Simulation summary

Q: What does optB88-vdW//rev-vdW-DF2 give for the reaction WCl5(g) + 5 HI(g) → W(s) + 5/2 I2(g) + 5 HCl(g) (remark: this method missed its lab check, putting depositions too far uphill)?
A: The electronic energy change of the reaction, ΔE is 0.96 eV, the ΔrG at 200 °C, pi = 1 bar for every gas is 0.26 eV, the ΔrG at 300 °C, pi = 1 bar for every gas is 0.10 eV and the ΔrG at 400 °C, pi = 1 bar for every gas is -0.06 eV.